Computed values

| formula | system | method | remark | change in vacuum level difference upon doping (initially higher-E_vac face minus initially lower-E_vac face) [eV] |
|---|---|---|---|---|
| free-standing (1̄11) slab of monoclinic (P21/c) Hf₀.₅Zr₀.₅O₂ with 6 cation layers | Hf and Zr in alternate planes, with 2 H2O taken up on each face, doped with 1 Sr for Hf and 1 O vacancy per 44 Å² cell, dopants in the second cation layer at the face with the higher vacuum level before doping | r²SCAN on r²SCAN+rVV10 geometries | not checked against measurements; sensitive to the arrangement of H | -0.64 |